DFT results

Task: estimate the PBEsol result for CoGeZr2 (Pmc2_1).
Answer: mean atomic volume 17 Å3/atom

Task: estimate the PBEsol result for IrPt2Ni3Al6 (P4mm) (remark: doubtful: a reported test of magnetic order or of stability may not show what is said of it).
Answer: density of electronic states g(E) within roughly 0.4 eV on either side of the Fermi level 0.392 states/eV per atom

Q: What does r2SCAN give for Li2MgSi (F-43m)?
A: The lattice constant a is 6.361 Å.

Task: estimate the HSE06+D3(BJ) result for P on the Se site (site 4 of 4) in Ga2InSe2Te (P1) (1 of 12 replaced).
Answer: theoretical largest energy gap near the Fermi level 0.840 eV and theoretical energy gap between occupied and unoccupied states 0.000 eV